{"formula": "CsHBrCl", "sg": "Ima2", "xc": "r²SCAN+rVV10", "stiffness matrix element C11 [GPa]": 16.6, "stiffness matrix element C12 [GPa]": 10.4, "stiffness matrix element C13 [GPa]": 9.8, "stiffness matrix element C22 [GPa]": 20.4, "stiffness matrix element C23 [GPa]": 13.1, "stiffness matrix element C33 [GPa]": 19.1}
{"formula": "Ba2FeZrO6", "sg": "Fm-3m", "xc": "r²SCAN+U", "stiffness matrix element C11 [GPa]": 203, "stiffness matrix element C12 [GPa]": 125, "stiffness matrix element C44 [GPa]": 100}
{"formula": "CuFe2(AsO4)2(OH)2", "sg": "P-1", "xc": "r²SCAN+U", "stiffness matrix element C24 [GPa]": 7.5, "stiffness matrix element C25 [GPa]": -8.6, "stiffness matrix element C26 [GPa]": 9.7, "stiffness matrix element C34 [GPa]": 3.2, "stiffness matrix element C35 [GPa]": -13.5, "stiffness matrix element C36 [GPa]": 0.6}
{"formula": "FeCo₂Al₃", "sg": "P4/mmm", "xc": "r2SCAN", "stiffness matrix element C11 [GPa]": 324, "stiffness matrix element C12 [GPa]": 77.3, "stiffness matrix element C13 [GPa]": 103, "stiffness matrix element C33 [GPa]": 231, "stiffness matrix element C44 [GPa]": 128, "stiffness matrix element C66 [GPa]": 138}
{"formula": "Y₅Pd₂In₄", "sg": "Pbam", "xc": "r2SCAN", "stiffness matrix element C44 [GPa]": 40.5, "stiffness matrix element C55 [GPa]": 50.1, "stiffness matrix element C66 [GPa]": 40.3}
{"formula": "SrZnIn₃", "sg": "Cmcm", "xc": "r2SCAN", "stiffness matrix element C11 [GPa]": 79.1, "stiffness matrix element C12 [GPa]": 30.9, "stiffness matrix element C13 [GPa]": 24.3, "stiffness matrix element C22 [GPa]": 96.1, "stiffness matrix element C23 [GPa]": 30.7, "stiffness matrix element C33 [GPa]": 77.4}
{"formula": "Y₁₂Co₆Ga", "sg": "Im3̄", "xc": "r2SCAN", "stiffness matrix element C11 [GPa]": 94.4, "stiffness matrix element C12 [GPa]": 31.2, "stiffness matrix element C44 [GPa]": 31.0}
{"formula": "Sr₂Ca₂IrO₆", "sg": "C2", "xc": "r2SCAN", "stiffness matrix element C46 [GPa]": 3.6}
{"formula": "Co₂PdS₄", "sg": "Fd3̄m", "xc": "r2SCAN", "stiffness matrix element C11 [GPa]": 150, "stiffness matrix element C12 [GPa]": 119, "stiffness matrix element C44 [GPa]": 43.2}
{"formula": "C₂₆H₃₉Cl₂N₂O₄Y", "sg": "C2", "xc": "r²SCAN+rVV10", "stiffness matrix element C11 [GPa]": 15.7, "stiffness matrix element C12 [GPa]": 7.0, "stiffness matrix element C13 [GPa]": 11.0, "stiffness matrix element C22 [GPa]": 20.1, "stiffness matrix element C23 [GPa]": 8.4, "stiffness matrix element C33 [GPa]": 22.0}
{"formula": "Ba₂Co(AsO₄)₂", "sg": "P1̄", "xc": "r²SCAN+U", "stiffness matrix element C45 [GPa]": -3.2, "stiffness matrix element C46 [GPa]": -0.1, "stiffness matrix element C56 [GPa]": 6.1}
{"formula": "W₂Pd₃Pt₄", "sg": "C2/m", "xc": "r2SCAN", "stiffness matrix element C46 [GPa]": -5.8}
{"formula": "La₂RhZn", "sg": "P2₁/m", "xc": "r2SCAN", "stiffness matrix element C44 [GPa]": 10.8, "stiffness matrix element C55 [GPa]": 15.8, "stiffness matrix element C66 [GPa]": 15.4, "stiffness matrix element C15 [GPa]": -3.4, "stiffness matrix element C25 [GPa]": -1.4, "stiffness matrix element C35 [GPa]": -2.3}
{"formula": "LaCuSnS₃", "sg": "P2₁/m", "xc": "r2SCAN", "stiffness matrix element C44 [GPa]": 37.5, "stiffness matrix element C55 [GPa]": 10.0, "stiffness matrix element C66 [GPa]": 25.5, "stiffness matrix element C15 [GPa]": -3.6, "stiffness matrix element C25 [GPa]": -3.0, "stiffness matrix element C35 [GPa]": 1.5}
{"formula": "Cu2CdSnTe2S2", "sg": "Fmm2", "xc": "r²SCAN+rVV10", "stiffness matrix element C11 [GPa]": 96.7, "stiffness matrix element C12 [GPa]": 30.8, "stiffness matrix element C13 [GPa]": 52.7, "stiffness matrix element C22 [GPa]": 104, "stiffness matrix element C23 [GPa]": 49.3, "stiffness matrix element C33 [GPa]": 79.5}
{"formula": "Sc₄CPS₂", "sg": "P2/m", "xc": "r2SCAN", "stiffness matrix element C44 [GPa]": 91.6, "stiffness matrix element C55 [GPa]": 83.2, "stiffness matrix element C66 [GPa]": 86.9, "stiffness matrix element C15 [GPa]": -9.2, "stiffness matrix element C25 [GPa]": 15.8, "stiffness matrix element C35 [GPa]": 0.7}